Calculated properties

r²SCAN predicts that Si-doped Zn2SnO4 (P4122) with 3.12% of the Zn sites substituted (7.7×10²⁰ cm⁻³) (periodic array of neutral dopants, site beside 4 O, at the undoped r2SCAN lattice, a competing form, moved to the site beside 6 O, site symmetry 2) (remark: not checked against measurements) has an energy relative to the preferred form with site symmetry 2 of 0.11 eV, an average first-shell distance around silicon of 1.840 angstrom, a shortest Si nearest-neighbor distance of 1.796 angstrom, a maximum Si–ligand bond length of 1.894 angstrom and a Si off-centering distance of 0.08 angstrom.